alpha-Al$_2$O$_3$, nearest-neighbor $\mathrm{C_{Al}}$–$\mathrm{Ti_{Al}}$ pair
functional: HSE06
net magnetic moment of the defect with charge +2: 0 μB

monoclinic O$_2$Zr [P2$_1$/c, #14], nearest-neighbor $\mathrm{Si_{Zr}}$–$\mathrm{H_{i}}$ pair
functional: HSE06
net magnetic moment of the defect with charge +1: 0 μB
net magnetic moment of the defect with charge -1: 0 μB

bixbyite O$_3$Y$_2$, nearest-neighbor $\mathrm{Ca_{Y}}$–$\mathrm{Si_{Y}}$ pair
functional: HSE06
remark: the host may rearrange around Ca_Y–Si_Y(+2)
net magnetic moment of the defect with charge +2: 2 μB

4H-CSi [P6$_3$mc, #186], nearest-neighbor $\mathrm{Cl_{C}}$–$\mathrm{Va_{C}}$ pair
functional: HSE06
remark: Cl_C–v_C(+4) may not be converged
net magnetic moment of the defect with charge +4: 1 μB

diamond cubic Si [Fd-3m], C on Si's site next to interstitial C
functional: HSE06
net magnetic moment of the defect with charge -1: 1 μB

sinoite (N$_2$OSi$_2$), nearest-neighbor $\mathrm{F_{O}}$–$\mathrm{O_{N}}$ pair
functional: HSE06
net magnetic moment of the defect with charge +2: 0 μB
net magnetic moment of the defect with charge 0: 0 μB
net magnetic moment of the defect with charge -2: 0 μB

monoclinic HfO$_2$, nearest-neighbor $\mathrm{Mg_{Hf}}$–$\mathrm{Sn_{Hf}}$ pair
functional: HSE06
remark: the host may rearrange around Mg_Hf–Sn_Hf(+1); a lower state of Mg_Hf–Sn_Hf(+1) may be missing
net magnetic moment of the defect with charge +1: 1 μB

β-N$_4$Si$_3$, nearest-neighbor $\mathrm{C_{N}}$–$\mathrm{Va_{N}}$ pair
functional: HSE06
net magnetic moment of the defect with charge +2: 0 μB
net magnetic moment of the defect with charge 0: 0 μB
net magnetic moment of the defect with charge -1: 1 μB
net magnetic moment of the defect with charge -2: 0 μB
net magnetic moment of the defect with charge -3: 1 μB